First-principles data

Task: estimate the r2SCAN result for a neutral W_Mo center (next to 5 Ge and 5 Si) in WMo3Ge4Si4 (space group P4mm) (cell size N_atoms = 24).
Answer: average outward movement of the atoms coordinating the defect site 0.001 angstrom and maximum atomic displacement in the host lattice 0.004 angstrom

Q: What does PBEsol give for a neutral Zr vacancy in HfZrO4 (space group P-4m2) (24-atom cell)?
A: The average outward movement of the atoms coordinating the defect site is 0.057 angstrom and the maximum atomic displacement in the host lattice is 0.283 angstrom.

Q: What does PBEsol give for a neutral Sc vacancy (site 1 of 3) in Sc6InN7 (space group R-3m) (42-atom cell)?
A: The average outward movement of the atoms coordinating the defect site is 0.155 angstrom and the maximum atomic displacement in the host lattice is 0.159 angstrom.

Task: estimate the r2SCAN result for a neutral S vacancy (site 4 of 6) in Cd5ZnS6 (space group P3m1) (48-atom cell).
Answer: average outward movement of the atoms coordinating the defect site -0.032 angstrom and maximum atomic displacement in the host lattice 0.814 angstrom